First-principles data

We ran r²SCAN on B at the Σ5 (210)[001] symmetric tilt boundary in body-centred cubic Mo (taking the place of molybdenum atoms, 1.13 solute atoms per square nanometre) (remark: the solute changed the boundary's structure) and found that its shortest B-Mo distance is 2.28 Å, its Bader charge of the B solute is -1.11 e and its expansion normal to the boundary, relative to the clean one is -0.08 Å.